compound	space group	functional	result
Ta2WMoN4	No. 156	hybrid DFT (HSE06)	calculated band gap 0.00 eV
HgIn4P4Se	No. 160	EV93	hole mass (harmonic mean over directions) 0.209 m_e